DFT results

Task: estimate the RPBE result for atomic N adsorbed on TiN(111), with a full layer of O in the places of the next N (coverage 1.08 per nm²) (remark: an idealized termination; a bond of the surface opens).
Answer: shortest bond from adsorbate N to surface Ti 1.99 Å